Simulation summary

* monoclinic hafnium oxide in P21/c, Y-on-Hf substitution paired with a C-on-O substitution, charge +2, spin 1/2, on the O site with 3 Hf at a mean 2.08 Å, about C1 symmetry, nucleus: Y with 6 O at 2.14 to 2.29 Å and 1 C at 2.66 Å, part of the defect, 2.66 Å from the atom with the most spin: HSE06 hybrid DFT (remark: the isotropic part lacks core polarization) ⁸⁹Y HFC principal value (smallest in magnitude) 1.40 MHz, ⁸⁹Y hyperfine A-tensor eigenvalue of second-largest magnitude 1.86 MHz, ⁸⁹Y principal hyperfine coupling constant (largest in magnitude) 2.25 MHz
* HZO (HfZrO4) in Pc, Y-on-Zr substitution paired with a Ta-on-Hf substitution, polar orthorhombic phase, Hf and Zr in alternate (001) planes, charge -1, spin 1/2, about C1 symmetry, nucleus: Y with 7 O at 2.19 to 2.37 Å, part of the defect, 3.71 Å from the atom with the most spin: HSE06 hybrid DFT (remark: hardly checked against measurements for such a metal; the isotropic part lacks core polarization) ⁸⁹Y HFC principal value (smallest in magnitude) -0.01 MHz, ⁸⁹Y hyperfine A-tensor eigenvalue of second-largest magnitude 0.04 MHz, ⁸⁹Y principal hyperfine coupling constant (largest in magnitude) -0.26 MHz